Calculated properties

| crystal | space group | case | method | remark | result |
|---|---|---|---|---|---|
| Al7BN8 | Cm | Ga incorporated on the Al sublattice, atomically ordered alloy, substitution at the 4b Wyckoff site, 4 neighbouring N atoms, average site–N distance 1.90 Å | DD-RSH-CAM | this charge state isn't settled | nearest-neighbor Ga-N distance (charge state +3) 1.81 Å; off-center displacement of Ga (charge state +3) 0.23 Å; nearest-neighbor Ga-N distance (charge state +2) 1.85 Å; off-center displacement of Ga (charge state +2) 0.17 Å; nearest-neighbor Ga-N distance (charge state 0) 1.90 Å; off-center displacement of Ga (charge state 0) 0.01 Å |
| Si2ON2 | Cmc21 | Ga on Si's site | DD-RSH-CAM | - | nearest-neighbor Ga-N distance (charge state -3) 1.95 Å; off-center displacement of Ga (charge state -3) 0.44 Å |